DFT results

We ran DFT-PBEsol on a (100) slab of INaO$_{3}$ (Pnma, #62) (6.4 Å film) and found that its electron affinity is 3.38 eV.